## moly disulfide, sheet, uniaxial strain εxx = -0.5%, x ∥ shortest lattice vector
DFT (LDA) results
electron affinity χ: 4.12 eV

## WSeTe, sheet, +1% uniaxial strain along a shortest lattice vector
DFT (r2SCAN) results
electron affinity χ: 3.68 eV

## ZrHf2S3Se3, sheet, εxx = +2%, other strain components zero, x ∥ shortest lattice vector
DFT (PBE) results
electron affinity χ: 5.09 eV

## Mo2SeS3, sheet
DFT (LDA) results
remark: doubtful
electron affinity χ: 4.02 eV

## indium(II) telluride, sheet
hybrid DFT (HSE06) results
electron affinity χ: 3.47 eV

## MoSeTe, sheet, +1.5% in-plane uniaxial strain perpendicular to the shortest lattice vector, other dimensions fixed
HSE06@PBE results
remark: doubtful
electron affinity χ: 3.94 eV

## GaN, sheet
DFT (PBE) results
electron affinity χ: 3.14 eV

## CdMgCl4, sheet
PBE+D3 results
electron affinity χ: 3.69 eV

## Sb2Se2Te, sheet, -1.5% biaxial strain in its plane
hybrid DFT (HSE06) results
remark: doubtful
electron affinity χ: 4.55 eV

## InBiSeTe2, sheet
DFT (PBE) results
remark: doubtful
electron affinity χ: 4.81 eV

## germanium(II) sulfide, sheet, +2.4% in-plane uniaxial strain perpendicular to the shortest lattice vector, other dimensions fixed
HSEsol results
electron affinity χ: 3.13 eV

## HgCdBr4, sheet
DFT (PBE) results
electron affinity χ: 4.91 eV

## WSSe, sheet, +1% biaxial strain in its plane
r²SCAN+SOC results
remark: doubtful
electron affinity χ: 3.69 eV

## W2SSe3, sheet, +1.6% uniaxial strain in its plane, at right angles to a shortest lattice vector, other dimensions held
DFT (PBEsol) results
remark: doubtful
electron affinity χ: 3.84 eV

## PbMgO2, sheet
PBE+D3 results
remark: doubtful
electron affinity χ: 1.34 eV

## MoWS4, sheet, biaxial in-plane strain ε = +4%
optB88-vdW results
electron affinity χ: 5.01 eV